Calculated properties

| Formula | Case | Theory | Remark | Mean nearest-neighbor distance of Al [Å] | Shortest nearest-neighbor distance of Al [Å] | Longest nearest-neighbor distance of Al [Å] | Displacement of Al from the lattice site [Å] | Mean nearest-neighbor distance of the replaced atom in the undoped host [Å] | Mean linear lattice strain if the cell were freed [%] |
|---|---|---|---|---|---|---|---|---|---|
| 4H-SiC:Al (P63mc, [Al] = 3.0×10²¹ cm⁻³, 6.25% of C sites) | periodic array of neutral dopants, site beside 4 Si (hexagonal), at the undoped r2SCAN lattice, site symmetry 3m | r2SCAN meta-GGA | not checked against measurements; another form is close in energy, and other methods may prefer it | 2.171 | 2.166 | 2.173 | 0.09 | 1.886 | 1.874 |